{"formula": "Cu", "sg": "No. 225", "case": "interstitial N paired with V substituting for Cu, 108-site supercell", "xc": "r2SCAN", "remark": "not checked against measurements; only an order of magnitude, with no vibrational entropy", "log10 of the equilibrium pairing constant (the pairs' concentration over the product of the lone atoms', all per host atom, in dilute solution at 100 °C)": 20.0, "log10 of the equilibrium pairing constant (the pairs' concentration over the product of the lone atoms', all per host atom, in dilute solution at 400 °C)": 11.4}
{"formula": "Ru", "sg": "No. 194", "case": "C_i–P_Ru defect pair, 96-site supercell", "xc": "PBEsol on rescaled r2SCAN geometries", "remark": "not checked against measurements; the interaction reaches far, so further shells and periodic images may matter; only an order of magnitude, with no vibrational entropy", "log10 of the equilibrium pairing constant (the pairs' concentration over the product of the lone atoms', all per host atom, in dilute solution at 100 °C)": 5.0, "log10 of the equilibrium pairing constant (the pairs' concentration over the product of the lone atoms', all per host atom, in dilute solution at 400 °C)": 3.2}